Computed values

V_O–2H complex near the o-HfO2(100)/a-SiO2 interface, 0.7 Å beyond interface 1, inside orthorhombic HfO2 / HSE (remark: one site in one model; one charge is only metastable; this method missed its lab check) / trap level Et(-1/-2) referenced to EV of orthorhombic HfO2: 6.29 eV